Q: What does DFT (r2SCAN) give for Hf2MoZn2 [Cmmm]?
A: The volume is 17.7 Å^3/atom.